DFT results

crystal & space group & system & method & result \\
\hline
AsBiK$_{4}$Zn & R3m, #160 & -1% (10$\bar{1}$0) biaxial strain & PBE & lowest optical phonon at the zone centre (negative if imaginary) 23.94 cm⁻¹ \\
Ge$_{6}$PbSi & Amm2, #38 & uniaxial [010] strain of +1.6% & PBE & longest distance from Si to its first shell of neighbours 2.545 Å; mean transverse strain -0.370 % \\
vacancy-ordered double perovskite Br$_{6}$K$_{2}$Pt & Fm$\bar{3}$m, #225 & +3% biaxial strain in (001), no Poisson relaxation & LDA & mean distance to the nearest neighbour 2.711 Å; shortest distance from Br to its first shell of neighbours 2.460 Å; longest distance from Br to its first shell of neighbours 2.462 Å \\
HfPtS$_{4}$ & P2/m, #10 & +0.75% (100) biaxial strain & r²SCAN+D3(BJ) & lattice constant a 5.740 Å; lattice constant b 3.616 Å; lattice constant c 5.972 Å; density 6.725 g/cm³; mean distance to the nearest neighbour 2.441 Å; shortest distance from Hf to its first shell of neighbours 2.533 Å \\